Computed values

LAK on r2SCAN geometries predicts that an O atom (bonded to 2 Ga and 1 Zn at 1.82 to 2.00 Å) in Ga-Zn-O in the amorphous phase (Ga:Zn at. ratio 5:1) (pristine structure from quench run 6) (remark: such values missed their lab check; a learned potential made the glass) has a ¹⁷O QCC (C_Q) of 5.36 MHz.

DFT (r2SCAN) gives a Ga atom (bonded to 4 O; to 5 O without the defect; 2.13 Å from the defect) at an O vacancy (charge +2; the missing O was bonded to 3 Ga; nearest metals Ga at 2.1 Å, Ga at 2.3 Å, Ga at 2.7 Å, Ga at 2.7 Å and Ga at 3.8 Å) in In-Ga-O in the amorphous phase (In:Ga at. ratio 1:5) (remark: such values missed their lab check; a learned potential made the glass) a gallium-71 quadrupolar coupling C_Q of -19.3 MHz and an electric-field-gradient (EFG) asymmetry η of 0.68.

DFT (r2SCAN) predicts that the complex formed by a Mg dopant on an Al site and a Sc dopant on an Al site (Mg_Al–Sc_Al) in aluminium nitride (AlN) (defect charge of -1) (remark: such values missed their lab check) has a N 1s binding energy shift relative to defect-free bulk in the initial-state approximation (single atom 1.3 Å from the defect centre) of -1.24 eV, a N 1s binding energy shift relative to defect-free bulk in the initial-state approximation (single atom 2.0 Å from the defect centre) of -0.86 eV, an initial-state N 1s core-level binding-energy shift relative to the perfect crystal, averaged over 2 atoms 2.6 Å from the defect center of -0.74 eV, an initial-state N 1s core-level binding-energy shift relative to the perfect crystal, averaged over 2 atoms 3.1 Å from the defect center of -1.18 eV, a N 1s binding energy shift relative to defect-free bulk in the initial-state approximation (single atom 3.4 Å from the defect centre) of -0.55 eV and a N 1s binding energy shift relative to defect-free bulk in the initial-state approximation (single atom 4.3 Å from the defect centre) of -0.30 eV.

RPBE//r2SCAN+rVV10 predicts that the etch step (*N)3SiF + Cl(g) → (*N)2SiClF + *N• (Cl• breaking the Si-N back bond, from the Si side) on amorphous Si3N4 with 4.3 × 10¹⁴ F/cm² and 4.3 × 10¹⁴ NH/cm² (Si centre, initial bonds to F/N/N/N of 1.58/1.73/1.77/1.80 Å, 1.80 Å bond ruptured, surface supercell of 1.16 nm²) (remark: r2SCAN+rVV10 missed its lab check on barriers; a barrierless path may exist; a lower path may exist; for an etchant aimed at that atom, though a free one may go elsewhere; its edge-sharing tetrahedra may be unusually reactive; one patch of a glass that a learned potential made; one site of one small amorphous model; semilocal DFT tends to lower or remove radicals' barriers; the surface is metastable, as it has a lower form; without the halogen atom's spin-orbit coupling) has an E(TS) − E(separated reactants) of 0.19 eV.

PBE0-D3(BJ)/SMD//B3LYP-D4 gives the aqueous reaction In(OH)2(H2O)-OSi(OH)3 + HCl (In–O cleavage, In silicate cluster model) (extra explicit H2O: 3, etchant: 1 M and pre-associated, path: alternative to the lowest found, first step: metal binds the incoming group) (remark: this method missed its lab check; the metal has fewer neighbors than in many solids, so may react far more easily than its film; the metal may hold too few waters; ωB97M-V's barriers on metals are below measured ones; forms with a further bridge, which can be much lower, were left out) a Gibbs free energy barrier at 25 °C (largest rise from the reactants or any preceding minimum) of 26.2 kJ/mol.

RPBE predicts that the clean RuAl(110) surface with an adsorbed Sb_4 cluster (adsorbed without reacting with the surface) (remark: the same calculation in r2SCAN+rVV10 missed its lab check) has a heaped or upright minus flat-lying energy difference of 2.12 eV.

harmonic transition-state theory on RPBE//rev-vdW-DF2 gives the loss of one H atom from adsorbed CH3CH2OH to the Ru(0001) surface, leaving CH3CHOH* and H*, at a CH2CHCHCH2 precoverage of 2.0 per nm² (in-plane cell area 1.02 nm²) a log10 of the backward rate constant in site⁻¹ s⁻¹ at 300 °C and unit coverages of 6.8.

r2SCAN with semicore states gives an In atom (bonded to 5 O at 2.02 to 2.36 Å) in In-Ga-Zn oxide (amorphous, 4:1:1 metal atomic ratio) (pristine structure from quench run 6) (remark: such values missed their lab check, which had only other elements; a learned potential made the glass; the sign means little, as η is near 1) a ¹¹⁵In NQCC (C_Q) of -264 MHz.

ωB97M-V//r2SCAN+rVV10 gives the ligand transfer F* + Zn(C2H5)2 → C2H5* + ZnF(C2H5), which hands C2H5 to a top Hf atom (originally bonded to 6 F) on HfF4(100) facet (surface area of 1.52 nm² per cell) (remark: r2SCAN+rVV10 missed its lab check on barriers; a higher saddle may lie on the way; the barrier may be largely the molecule's release from another site) a reaction barrier with respect to the adsorbed reactant of 0.11 eV, an energy of the transition state relative to the isolated reactants of -0.73 eV, an energy barrier of the back reaction from the adsorbed products of 0.38 eV and an overall energy barrier, desorption included (largest energy rise from any state to any later state) of 1.98 eV.

r2SCAN on r2SCAN+rVV10 geometries gives a Si atom (bonded to 3 H and N; one of 2 alike) of intact adsorbed trisilylamine on clean (-111)-oriented monoclinic ZrO2 surface (coverage = 0.75/nm2) (remark: at best metastable, as a reacted form is lower) a Bader effective charge of silicon in the ground state of 2.73 e, a Bader charge on Si in the core-hole state, including the charge of the hole of 2.02 e, a gain in QTAIM electron population of the adsorbate due to the core hole (exaggerates the charge transfer) of 0.16 and an initial-state Si 2p3/2 CLS range over like atoms (max − min) of 0.18 eV.

rev-vdW-DF2 predicts that the reaction RhO(EtCp)* → RhO* + (EtCp)* on Rh(211) has a length of the breaking Rh-C bond in the transition state of 3.50 Å, a transition-state imaginary-mode wavenumber with immobile slab atoms, sign dropped of 52 cm^-1 and an E_ZPE(TS) − E_ZPE(IS) of 0.00 eV.

B3LYP-D4/C-PCM gives the second transition state (TS2) on the pathway in which HF2⁻ attacks Al(OH)2(H2O)-NHAl(OH)2(H2O) (a cluster representing AlN) in water and breaks its Al–N bond (3 further explicit waters, etchant at 1 mol/L, a path on which the metal first binds the new group; at this point: Al-F forms) an imag. freq. (abs. value) of 107 cm^-1.

ωB97X-D3(BJ) gives the gas-phase protolysis Ru(acac)2(CO)2 + HI → Ru(acac)I(CO)2 + Hacac (Hacac: acetylacetone (enol), acac: acetylacetonate) a first reactant's reacting Ru–O bond length of 2.05 Å, a Ru–O Mayer bond order in the first reactant (reacting bond) of 0.96, an atomic charge of Ru in the first reactant from Hirshfeld population analysis of 0.45 e, an internuclear distance of the reacting H–I bond in the second reactant of 1.61 Å and a H–I Mayer bond order in the second reactant (reacting bond) of 0.99.

DFT (r2SCAN) gives interstitial B in GaAl3P4 [P-43m] (an ordered alloy) (remark: the spin is unsure; a lower state may be missing) an unpaired electron count at charge +3 of 0.0, an unpaired electron count at charge +1 of 0.0, an unpaired electron count at charge 0 of 1, an unpaired electron count at charge -1 of 0.0 and a B local moment for q = 0 (PAW sphere) of 0.26 μ_B.

ωB97X-D3(BJ) gives an intermediate species in the vapor-phase ligand exchange of TiHI3 with BH3 producing TiH2I2 and BH2I (singlet state, old and new bonds both present) a r(B–I) for the bond made in the reaction of 2.28 Å and a boron-iodine bond order from Mayer analysis for the bond that the reaction forms of 0.78.

r2SCAN on HSE06 geometries predicts that In on Ga's site next to Zn on Ga's site in wurtzite GaN [P63mc] (charge 0, spin 1/2, about Cs symmetry, nucleus: Ga with 4 N at 1.94 to 1.96 Å, 1.94 Å from the atom with the most spin) has a ⁶⁹Ga nuclear quadrupole coupling eQV_zz/h of 8.98 MHz and a local spin population from Voronoi analysis of -0.005 electrons.

r2SCAN molecular dynamics predicts that one impact of a neutral 50 eV Ar atom on chlorine-terminated Si0.5Ge0.5 (100) in the 2×1 reconstruction with singly capped dimer atoms (incident 75° off normal, on a line 1.85 Å from Cl 1.9 Å above the top and 1.08 Å from Cl 2.0 Å above the top, slab at 0 K, depth measured down from the highest host atom, negative above it) (remark: one trajectory, not a mean) has a potential energy change at 25.9 fs of 0.02 eV, a potential energy change at 30.1 fs of 0.17 eV, a potential energy change at 68.2 fs of 2.52 eV, a potential energy change at 84.8 fs of 7.02 eV, a potential energy change at 104 fs of 2.99 eV and a potential energy change at 140.4 fs of 4.74 eV.

r2SCAN-D4//rev-vdW-DF2 gives the sublimation 1/4 Na4(C8H6F6NO)4(s) → NaC8F6H6NO(g) (C8H6F6NO has SMILES C=CCN=C(C=C([O-])C(F)(F)F)C(F)(F)F) (molecular solid with P21/c symmetry, 4-formula-unit primitive cell, idealized ordered version of a disordered crystal) (remark: the same calculation in rev-vdW-DF2 missed its lab check on differences between like compounds) a sublimation energy at 0 K without ZPE of 161.8 kJ/mol and an approximate solid-to-gas enthalpy change at 298 K (static energy change − 2RT) of 156.8 kJ/mol.

ωB97M-V/SMD//B3LYP-D4 predicts that aqueous-phase scission of the silicon–germanium bond in SiF3-Ge(GeH3)3 (a molecular model for SiGe) by HF (3 extra explicit H2O, [etchant] = 1 M, associative pathway) (remark: this method missed its lab check) has a ΔEel(separated reactants → product complex) of -131.5 kJ/mol.

binary-encounter-Bethe (BEB) theory on G0W0 levels//ωB97X-D3(BJ) gives gaseous ZnEt2(OMe2) (name: (dimethyl ether)diethylzinc) (remark: this method missed its lab check) a peak electron-impact total ionization cross section (TICS) of 23.7 Å².

r2SCAN+rVV10 gives a gain peak (mostly the wag of CH2 bonded to Al and C) in the infrared difference spectrum (after less before, reacting groups only, field normal to the surface, 20 cm-1 line width) of the step O-H* + AlEt3 → O-AlEt2* + C2H6 on hydroxylated m-HfO2(-111) with 2.3 terminal and 2.3 bridging OH groups per nm² (in-plane cell area of 1.3 nm²) (remark: such values missed their lab check in r2SCAN+rVV10; the product may have lower forms) a wave number (harmonic) of 1209 cm^-1.

TASK gives an N vacancy near the interface of SiO2 on Si3N4 (model 2) (a-Si3N4 side, 6.3 Å from interface 2, site with 3 Si nearest neighbors) (remark: one site in one model; a metastable level in HSE06; the glass itself may hold the carrier; the same calculation in HSE06 missed its lab check) a +2/0 trap level above the valence band edge of amorphous Si3N4 of 0.99 eV.

r2SCAN+rVV10 with spin–orbit coupling gives 1T-HfSe2 (monolayer, free-standing), defect: K adatom (remark: a shallow level, mostly set by the cell's size; depends on the cell's size; such values missed their lab check) a charge-state transition level (0/+) referenced to the VBM of 0.59 eV, a charge-state transition level (0/+) under the CBM of 0.19 eV and a position of the +1/0 defect transition level relative to E_vac of -5.12 eV.

r2SCAN+rVV10 predicts that a surface Ge atom (bonded to 3 Ge, and to C of the adsorbate; 0.4 Å below the adsorbate-free surface's top heavy atom) beside intact adsorbed dicobalt hexacarbonyl tert-butylacetylene on bare Ge(100) p(2×2) surface with tilted dimers (coverage = 0.78/nm2) (remark: partly dissociated, with a bond stretched by over 18%) has a minimum bond distance r_min(Ge–Ge) of 2.47 Å, a maximum bond distance r_max(Ge–Ge) of 2.48 Å and a d(Ge–C_ads) of 2.06 Å.

r2SCAN-D4//ωB97X-D3(BJ) gives the gas-phase reaction Ti(CH3)(NH2)Cl2 + NH3 → Ti(CH3)(NH2)2Cl + HCl (remark: the same calculation in ωB97M-V missed its lab check on transition metals' reaction enthalpies) a ΔHr(T = 298 K) of 87.3 kJ/mol.

LAK on r2SCAN geometries predicts that an O atom (bonded to 1 Ga and 2 Zn at 1.82 to 1.99 Å) (the lower in coupling of 2 such) in In-Ga-Zn oxide (amorphous, 1:3:2 metal atomic ratio) (pristine structure from quench run 6) (remark: such values missed their lab check; a learned potential made the glass) has a ¹⁷O QCC (C_Q) of 3.86 MHz.

r2SCAN+rVV10 gives a free-standing (100) film of 8 cation layers cut from anatase (I41/amd) TiO2 (2×1 cell, with 3 × (O added as a peroxide) on each face per 72 Å² cell) (remark: not checked against measurements) a mean interplanar spacing of cation planes 1 and 2 over both film surfaces, indexed from each surface inwards of 1.711 Å, a mean interplanar spacing of cation planes 2 and 3 over both film surfaces, indexed from each surface inwards of 2.009 Å, a mean interplanar spacing of cation planes 3 and 4 over both film surfaces, indexed from each surface inwards of 1.796 Å and a mean interplanar spacing of cation planes 4 and 5 over both film surfaces, indexed from each surface inwards of 1.972 Å.

RPBE//r2SCAN+rVV10 gives the reaction H2O(g) → OH* + H* (dissociative adsorption; OH goes to the Ga atom and H to the As atom) at two top atoms that face each other across a trough (bare Ga and bare As) on clean (110) surface of GaAs (A = 1.35 nm² per surface cell) (remark: not checked against measurements) an adsorption energy of the reactant before it reacts (negative values mean binding) of -0.41 eV and a ΔE_rxn from the separated reactants to the product of 0.29 eV.

rev-vdW-DF2 gives solid Hf(C5H9N2)4 (C5H9N2 has SMILES CC(=N)C=C(C)[NH-]) (hypothetical P21/c molecular crystal with 8 formula units in the primitive cell, packing taken from the Zr analog) a dens. of 1.657 g/cm³ and a length of the crystallographic unique axis of 8.209 Å.

r2SCAN on HSE06 geometries predicts that the complex formed by an Al dopant on a Si site and a P dopant on a Si site (Al_Si–P_Si) in hafnium(IV) silicate (HfSiO4) [I41/amd, #141] (charge -1, spin 1/2, about C1 symmetry, nucleus: O with 1 P at 1.60 Å and 2 Hf at 2.20 to 2.33 Å, 1.6 Å from the atom with the most spin) (remark: this charge is never the stable one) has a ¹⁷O quadrupole coupling constant of -5.81 MHz and a local spin population from Voronoi analysis of 0.027 electrons.

ωB97M-V/C-PCM//B3LYP-D4 with no outer waters and a literature proton hydration energy predicts that the aqueous equilibrium [Pd(C2O4)(H2O)2] ⇌ [Pd(C2O4)(OH)(H2O)]⁻ + H⁺ (ligand, in any protonation state: oxalate) (remark: the same calculation in ωB97M-V/SMD missed its lab check) has an ionisation constant pKa at 25 °C of 3.8.

HISS gives a vacant In site near the interface of HfO2 with In-terminated InAs(001) (at a depth of 0.2 Å in InAs from interface 2 with HfO2, bottom InAs(001) face with cation termination, site with bonds to 2 As and 3 O) (remark: one site in one model; includes a wider rearrangement of the stack; the carrier is trapped on other atoms nearby; the defect moves or rebonds away from this site; not converged with the cell's size; the same calculation in HSE06 missed its lab check) a defect effective U parameter centered on charge state 0 of -1.60 eV and a defect effective U parameter centered on charge state -1 of 0.89 eV.